At the DFT (r2SCAN) level, Cu2CaSi(011) [No. 62] shows a γ_surf of 0.94 J/m^2.
At the RPBE level, the (10-11) surface of ZnSnBiSb [R3m] shows a γ_surf of 0.28 J/m^2.
According to DFT (r2SCAN), the (120) surface of YbBr2 [Pbca] (remark: perhaps lowered by a distortion) has a γ_surf of 0.38 J/m^2.
According to DFT (r2SCAN), Zn6GeSi2Se12(101) [No. 121] has a γ_surf of 0.37 J/m^2.
At the DFT (r2SCAN) level, the (310) surface of Ta3Al2N [P4132] shows a γ_surf of 2.46 J/m^2.
At the DFT (r2SCAN) level, AlTb3(110) [No. 221] shows a γ_surf of 1.18 J/m^2.
According to DFT (r2SCAN), hexagonal RuZrAs(11-21) has a γ_surf of 1.47 J/m^2.
According to DFT (r2SCAN), Al8Cd7MgSb8Te8(321) [No. 1] has a γ_surf of 0.43 J/m^2.
At the DFT (r2SCAN) level, Cu4MgSb(100) [No. 216] shows a γ_surf of 0.95 J/m^2.
At the DFT (r2SCAN) level, the (111) surface of MnFeSi2 [P21] shows a γ_surf of 2.01 J/m^2.
According to DFT (r2SCAN), Sn4Ga8ZnMg3N16(101) [No. 119] (remark: may be polar) has a γ_surf of 2.23 J/m^2.
At the DFT (r2SCAN) level, Ga3Fe3Mn2(001) [No. 47] shows a γ_surf of 1.32 J/m^2.